Calculated properties

With DFT (r2SCAN), we obtain for a neutral Zr antisite on the Mg site (4-fold site) in Mg2Zr3O8 (P6_3mc, no. 186) (26-atom cell, from the pure elements) a ΔE_f of 0.8 eV.
Calculations on a neutral Te self-interstitial in BiSb3SeTe5 (Cm, no. 8) (30-atom cell, from the pure elements) with PET-OMAD-S+D3(BJ) (machine-learned potential) yield a ΔE_f of 2.1 eV.
Calculations on a neutral Sb self-interstitial in Ga3Sb2As (Imm2, no. 44) (30-atom cell, from the pure elements) with SevenNet-l3i5 (machine-learned potential) yield a ΔE_f of 2.4 eV.
With DFT-LDA, we obtain for a neutral Sc monovacancy (site 3 of 3) in YSc5N6 (P-3m1, no. 164) (36-atom cell, from the pure elements) a ΔE_f of 10.3 eV.
Calculations on a neutral Cu monovacancy in chalcopyrite copper gallium selenide (32-atom cell, from the pure elements) with MACE-MPA-0 (machine-learned potential) yield a ΔE_f of 0.2 eV.
Calculations on a neutral N monovacancy in ZrN (zirconium mononitride) (P6_3/mmc, no. 194) (36-atom cell, N-rich) with DFT (PBEsol) yield a ΔE_f of 3.6 eV.
Calculations on a neutral Hf monovacancy in Hf2TiC3 (P-3m1, no. 164) (24-atom cell, from the pure elements) with DFT (PBE) yield a ΔE_f of 9.1 eV.
Calculations on a neutral Ta monovacancy in gamma′-TaCo3 (32-atom cell, Co-rich) with MACE-MPA-0 (machine-learned potential) yield a ΔE_f of 3.1 eV.
With DFT (r2SCAN), we obtain for a neutral Si monovacancy (next to 3 Mo, 5 Si and 2 W) in VWMo2Si8 (I-4m2, no. 119) (24-atom cell, from the pure elements) (remark: doubtful: it includes the strain energy of another functional's geometry) a ΔE_f of 3.0 eV.
With r2SCAN+D3(BJ), we obtain for a neutral Se-on-S antisite (site 3 of 3) in WMoS3Se (P3m1) (24-atom cell, from the pure elements) a ΔE_f of 0.5 eV.
With DFT-LDA, we obtain for a neutral Se antisite on the Te site (next to 3 Mo) in TiMoSe2Te2 (P3m1, no. 156) (24-atom cell, from the pure elements) (remark: doubtful: it includes the strain energy of another functional's geometry) a ΔE_f of -0.5 eV.
With PET-MAD-S 1.6 (machine-learned potential), we obtain for a neutral Se monovacancy (6-fold site) in Ti3Se4 (P6_3/m, no. 176) (28-atom cell, Se-rich) a ΔE_f of 3.8 eV.
With MACE-MPA-0 (machine-learned potential), we obtain for a neutral Se monovacancy (site 2 of 3) in Hf4S2Se3Te3 (P3m1, no. 156) (36-atom cell, from the pure elements) (remark: doubtful: it includes the strain energy of another functional's geometry) a ΔE_f of 3.2 eV.
Calculations on a neutral Ga monovacancy (4-fold site) in Ga2CS (R3m, no. 160) (28-atom cell, from the pure elements) with DFT (PBEsol) yield a ΔE_f of 3.1 eV.
Calculations on a neutral Ge-on-Sn antisite (site 1 of 3) in Sn3Ge7 (Cm) (30-atom cell, Sn-rich) with DFT-LDA (remark: doubtful: it includes the strain energy of another functional's geometry) yield a ΔE_f of -0.3 eV.
With DFT (PBEsol), we obtain for a neutral O monovacancy (site 2 of 2) in Mg2ZnO3 (Immm, no. 71) (under +1.5% of biaxial strain in the (001) plane ({110} on the underlying cubic axes), 30-atom cell, from the pure elements) a ΔE_f of 5.5 eV.
Calculations on a neutral Si monovacancy in YScSi2O7 (C2, no. 5) (33-atom cell, from the pure elements) with DFT-LDA yield a ΔE_f of 13.9 eV.
With DFT (PBEsol), we obtain for a neutral Au antisite on the Fe site (next to 8 Fe and 4 Pt) in Fe6PtAu (P4/mmm, no. 123) (32-atom cell, from the pure elements) a ΔE_f of 0.2 eV.
With DFT (PBE), we obtain for a neutral Fe vacancy (site 1 of 2) in PbFe2TiO6 (R3) (40-atom cell, from the pure elements) (remark: doubtful: it includes the strain energy of another functional's geometry) a ΔE_f of 3.3 eV.
With DFT (r2SCAN), we obtain for a neutral Sc monovacancy in Sc3TiN4 (Pm-3m, no. 221) (32-atom cell, from the pure elements) a ΔE_f of 6.5 eV.
With SCAN, we obtain for a neutral H interstitial defect in Sn2GeSiO8 (Cmmm, no. 65) (24-atom cell, from the pure elements) (remark: doubtful: it includes the strain energy of another functional's geometry) a ΔE_f of 1.0 eV.
Calculations on a neutral Si monovacancy (site 6 of 6) in Si6CGe5 (P3m1, no. 156) (36-atom cell, from the pure elements) with DFT-LDA (remark: doubtful: it includes the strain energy of another functional's geometry) yield a ΔE_f of 3.2 eV.
Calculations on a neutral Si vacancy (site 1 of 4) in Sn2Si4C5Ge (P3m1) (36-atom cell, from the pure elements) with PET-OMat-S (machine-learned potential) yield a ΔE_f of -0.8 eV.
With DFT (PBE), we obtain for a neutral Ga monovacancy in CuPt-ordered InGaSb2 (28-atom cell, from the pure elements) a ΔE_f of 2.3 eV.
Calculations on a neutral K monovacancy in KAlF4 (potassium aluminum tetrafluoride) (P4/mbm, no. 127) (24-atom cell, from the pure elements) with PBE+D3 (remark: doubtful: it includes the strain energy of another functional's geometry) yield a ΔE_f of 7.0 eV.
Calculations on a neutral Zn monovacancy in BeZnO2 (P3m1, no. 156) (36-atom cell, from the pure elements) with MACE-MPA-0 (machine-learned potential) yield a ΔE_f of 4.0 eV.
With LAK, we obtain for a neutral Mo vacancy (site 1 of 2) in MoN (P63/mmc) (32-atom cell, N-rich) (remark: doubtful: it includes the strain energy of another functional's geometry) a ΔE_f of -0.2 eV.
Calculations on a neutral P monovacancy in Ga4PN3 (P-43m, no. 215) (64-atom cell, from the pure elements) with r2SCAN+D3(BJ) yield a ΔE_f of 2.0 eV.
With PET-OMat-S (machine-learned potential), we obtain for a neutral C-on-N antisite in HfWCN (P3m1) (36-atom cell, from the pure elements) a ΔE_f of 1.8 eV.
With DFT (r2SCAN), we obtain for a neutral S vacancy (site 3 of 3) in Na2Cu4S3 (C2/m) (36-atom cell, from the pure elements) a ΔE_f of 2.9 eV.
With DFT (PBE), we obtain for a neutral W monovacancy in WMoSi4 (Cmmm, no. 65) (48-atom cell, from the pure elements) (remark: doubtful: it includes the strain energy of another functional's geometry) a ΔE_f of 2.9 eV.
With DFT (PBE), we obtain for a neutral O monovacancy in cobalt aluminum oxide spinel (28-atom cell, from the pure elements) (remark: doubtful: it includes the strain energy of another functional's geometry) a ΔE_f of 5.7 eV.